First-principles data

## Ba35PdO36 in No. 38
r²SCAN results
density: 6.20 g/cm³
energy above competing phases: 37 meV/atom
cohesive energy: 5.14 eV/atom

## Sm2Ta2O7Cl2 in No. 12
r²SCAN results
density: 7.48 g/cm³
energy above competing phases: -14 meV/atom